Simulation summary

crystal	case	functional	remark	electronic energy of reaction [eV]	ΔG_rxn (200 °C, each gas at 1 bar) [eV]	ΔG_rxn (300 °C, each gas at 1 bar) [eV]	ΔG_rxn (400 °C, each gas at 1 bar) [eV]
reaction 5/2 AlH3(N(CH3)3)(g) + 1/2 [RuF5]2(g) → Ru(s) + 5/2 AlHF2(g) + 5/2 N(CH3)3(g) + 5/2 H2(g)	-	RPBE//rev-vdW-DF2	this method missed its lab check, putting depositions too far uphill	-9.26	-12.55	-13.17	-13.80
reaction MoH2Cp2(g) + 10 NH3(g) → Mo(s) + 10 HCN(g) + 16 H2(g)	-	rev-vdW-DF2	this method missed its lab check, putting depositions too far uphill	20.32	7.10	5.08	3.02
reaction W(CH3)6(gas) + 8/3 Si3H8(gas) ⟶ WSi2(solid) + 6 SiH3CH3(gas) + 5/3 H2(gas)	-	RPBE//rev-vdW-DF2	this method missed its lab check, putting depositions too far uphill	-7.33	-9.47	-9.89	-10.30
reaction 1/2 [RhCl(CO)2]2(g) + 1/2 H2O(g) → Rh(s) + 1/2 CO2(g) + 3/2 CO(g) + HCl(g)	-	RPBE//rev-vdW-DF2	this method missed its lab check, putting depositions too far uphill	1.32	-0.11	-0.37	-0.63
reaction Ir(EtCp)(cod)(g) + 81/4 O2(g) → Ir(s) + 15 CO2(g) + 21/2 H2O(g)	cod: 1,5-cyclooctadiene	rev-vdW-DF2	this method missed its lab check, putting depositions too far uphill	-83.87	-86.20	-86.78	-87.37
the reaction Mo((CH3)3CN)2(N(CH3)2)2(g) + 2 SiH2I2(g) → MoSi2(s) + (CH3)3CNH2(g) + CH3C(CH2)CH3(g) + 2 CH3NCH2(g) + 1/2 H2(g) + 1/2 N2(g) + 4 HI(g)	-	optB88-vdW//rev-vdW-DF2	this method missed its lab check, putting depositions too far uphill	3.97	-0.49	-1.30	-2.12
reaction NbI5(gas) + 13/2 SiH3Cl(gas) ⟶ NbSi2(solid) + 5/4 SiI4(gas) + 13/4 SiH2Cl2(gas) + 13/2 H2(gas)	-	RPBE//rev-vdW-DF2	this method missed its lab check, putting depositions too far uphill	-1.63	-3.33	-3.65	-3.97
reaction 3/2 RhSi(s) + SiH2Cl2(g) → 1/2 Rh3Si4(s) + 1/2 SiCl4(g) + H2(g)	-	rev-vdW-DF2	not checked against measurements	-0.12	-0.30	-0.33	-0.36